Ta2Si (I4/mcm): calculated and measured properties

Formation energy. Calculations give -0.55 eV/atom with the RPA on formation and cohesion (on r²SCAN's orbitals), -0.656 eV/atom with SG4, -0.606 eV/atom with PET-OMAD-S (machine-learned potential), -0.581 eV/atom with LDA, -0.602 eV/atom with PBEsol, -0.616 eV/atom with the learned potential PET-MAD (at r²SCAN's structures), by a learned potential, -0.522 eV/atom with r²SCAN-L, -0.622 eV/atom with r²SCAN+rVV10, -0.553 eV/atom with PBE, -0.611 eV/atom with r²SCAN, -0.624 eV/atom with PET-MAD-S 1.6 (machine-learned potential), -0.627 eV/atom with r²SCAN+SOC, -0.585 eV/atom with SevenNet-0 (machine-learned potential) and -0.672 eV/atom with HSE06. Measurements give -30 kcal/mol, or -0.434 eV/atom (formation enthalpy, 298 K).